optB88-vdW predicts that anti-Ruddlesden–Popper Ca4Bi2O has a calculated E_g of 0.80 eV.
GGA-PBEsol gives Ti6CdCu2 (Fmmm) a mean density of states in a window of roughly ±0.4 eV centred on E_F of 0.958 states/eV per atom, a G_VRH of 43.37 GPa, a VRH Young's modulus of 116.5 GPa, a highest Γ-point phonon frequency of the simulation cell of 299.0 cm-1, a Voigt-Reuss-Hill Poisson ratio ν_VRH of 0.343 and an aggregate compressional wave velocity V_P of 5.435 km s⁻¹.
GGA-PBEsol gives CoFe4 (#12) (remark: doubtful) a mean density of states in a window of roughly ±0.4 eV centred on E_F of 1.518 states/eV per atom, a degree of spin polarisation around E_F of 1.48 %, a highest Γ-point phonon frequency of the simulation cell of 282.1 cm-1 and a highest spin moment of any atom of 1.348 μB.
r²SCAN predicts that Ti2RhPtGa2 (P-6m2) (+1.6% biaxial strain in the (0001) plane) has a strain along the (0001) plane normal of -1.510 %.
mTASK predicts that Ga3AlN3As (P3m1) (+1.2% shear strain between [1-100] and [11-20]) has a mean density of states in a window of roughly ±0.2 eV centred on E_F of 0.070 states/eV per atom.
r²SCAN predicts that CuAu-I-type PtMn (+1.6% uniaxial strain along [001]) has a D_calc of 14.01 g/cc, a mean nearest-neighbour (NN) spacing of 2.728 angstrom, a shortest center-to-vertex distance in the Pt coordination polyhedron of 2.728 angstrom, a distance from platinum to the furthest atom in its first coordination sphere of 2.823 angstrom and an avg. transverse strain ε_T of -0.638 %.
r²SCAN predicts that AuCd-type MoIr has an electron-phonon resistivity at 300 K of 11.5 uOhm cm.
r²SCAN predicts that Ga2B2AsBi3 (#5) has a mean density of states in a window of roughly ±0.4 eV centred on E_F of 0.037 states/eV per atom, a highest Γ-point phonon frequency of the simulation cell of 542.5 cm-1 and an excess enthalpy over a mechanical mixture of I-42m Ga4AsBi3 and I-42m B4AsBi3 of 64.73 meV per atom.